Computed values

When the reaction O-HfCl3* + glycol → O-HfCl2(OCH2CH2OH)* + HCl (co-reactant's ligand exchange; following O-H* + HfCl4 → O-HfCl3* + HCl; the grafted Hf is bonded to one O and one OH of the surface) on OH-terminated α-cristobalite SiO₂(101), 4.9 single SiOH/nm² (1.63 nm² cell) is calculated with ωB97M-V//r2SCAN+rVV10 (remark: r2SCAN+rVV10 missed its lab check on barriers; a lower path may exist), the activation barrier from the adsorbed state is 0.98 eV, the TS energy vs. separated reactants is -0.59 eV, the reverse reaction barrier relative to the adsorbed product state is 0.12 eV and the overall kinetic barrier for reaction and desorption (largest cumulative climb between any state and a later one) is 1.24 eV.

When the reaction Al(CH3)3(g) → Al(CH3)2* + CH3* (dissociative adsorption; Al(CH3)2 goes to the P atom and CH3 to the In atom) at two bonded surface atoms (bare In and bare P) on clean InP(110) surface (1.47 nm² cell) is calculated with r2SCAN+rVV10 (remark: this method missed its lab check on barriers), the E_a (from the adsorbed state) is 0.47 eV, the energy of the transition state with respect to the infinitely separated reactants is -0.99 eV and the E_a (reverse) is 0.32 eV.

When the reaction H* + H* → H2(g) (recombinative desorption) at two bonded surface atoms (Ga-H and As-H) on otherwise clean GaAs(111)A-2×2 (1.66 nm² cell) is calculated with ωB97M-V//r2SCAN+rVV10 (remark: r2SCAN+rVV10 missed its lab check on barriers; a higher saddle may lie on the way), the ΔE‡ is 1.58 eV and the reverse reaction barrier relative to the adsorbed product state is 1.72 eV.

When the reaction Mo(PhEt)2 → C16H19Mo* + H* (by C-H scission, on the surface's metal atoms; Mo(PhEt)2 = bis(ethylbenzene)molybdenum) at a full inhibitor layer of pyridine (bound by pyridine → C5H4N* + ½ H2; 4.5 per nm²), less one molecule per cell, on bare TiN(100) surface (1.78 nm² cell) is calculated with r2SCAN+rVV10 (remark: not checked against measurements; an unconfirmed saddle), the E_a from the adsorbed state is 2.14 eV.